Calculated properties

gaseous B(SiH3)Cl2, name: dichloro(silyl)borane | binary-encounter-Bethe (BEB) theory on G0W0 levels//ωB97X-D3(BJ) (remark: this method missed its lab check) | maximum total ionisation cross section by electron impact: 13.0 Å²
gaseous GeMe2(NMe2), name: (dimethylamido)dimethylgermanium | binary-encounter-Bethe (BEB) theory on Hartree-Fock orbitals with an ωB97M-V threshold (remark: this method missed its lab check) | maximum total ionisation cross section by electron impact: 17.3 Å²
gaseous In(O)H, name: hydridooxoindium | binary-encounter-Bethe (BEB) theory on G0W0 levels//ωB97X-D3(BJ) (remark: this method missed its lab check) | maximum total ionisation cross section by electron impact: 7.02 Å²
gaseous AlMe2(O2CH), name: (formato)dimethylaluminium | binary-encounter-Bethe (BEB) theory on Hartree-Fock orbitals with an ωB97M-V threshold (remark: this method missed its lab check) | maximum total ionisation cross section by electron impact: 12.7 Å²
gaseous F3NO, name: trifluoramine oxide | binary-encounter-Bethe (BEB) theory on G0W0 levels//ωB97X-D3(BJ) (remark: this method missed its lab check) | maximum total ionisation cross section by electron impact: 6.51 Å²
gaseous Ca(allyl), name: (allyl)calcium | binary-encounter-Bethe (BEB) theory on Hartree-Fock orbitals with an ωB97M-V threshold (remark: this method missed its lab check) | maximum total ionisation cross section by electron impact: 12.7 Å²